Simulation summary

Formula, Case, Method, Remark, "E_t − E_v (+1/0), a-InGa₃Zn₂O₈ [eV]", "E_t − E_v (0/-1), a-InGa₃Zn₂O₈ [eV]"
N-decorated O vacancy near the interface of amorphous Al₂O₃ on amorphous InGa₃Zn₂O₈, "depth in a-InGa₃Zn₂O₈ = 0.8 Å, relative to interface 2", r2SCAN meta-GGA, one site in one model; a metastable level in HSE06; the glass itself may hold the carrier; the same calculation in HSE06 missed its lab check, 1.27, 1.50